Simulation summary

compound  space group  theory  plasma energy ħω_p [eV]  rms band velocity at the Fermi level [×10⁵ m/s]  bulk resistivity × electron mean free path [×10⁻¹⁶ Ω m²]  smallest intraband plasma frequency [eV]  plasma frequency along the direction where it is highest [eV]  ρ × λ (best axis) [×10⁻¹⁶ Ω m²]
Al<sub>3</sub>AgBa<sub>2</sub>  Cm  r2SCAN  3.06  4.20  25.0  1.85  3.67  17.1